DFT results

When the initial uptake of bis(ethylcyclopentadienyl)ruthenium with no inhibitor on bare Cu(100) versus methylated amorphous SiO2 (a model of SiOCH), with 2.8 Si-CH3 and 1.4 OH per nm² (precursor at 10 Pa) is calculated with transition-state theory on optB88-vdW//r²SCAN+rVV10 (no better than guessing on published processes) (remark: r2SCAN+rVV10 missed its lab check on sticking probabilities; first steps on ideal surfaces, not a film's selectivity; one patch of a glass that a learned potential made; the slab may have a lower form; this approach missed its lab check on selectivity; uptake on Cu(100) may be too high; uptake on SiOCH may be too high), the log10 of the ratio of the uptake rate on Cu(100) to that on SiOCH at 250 °C is 9.9 and the log10 of the ratio of the uptake rate on Cu(100) to that on SiOCH at 350 °C is 7.6.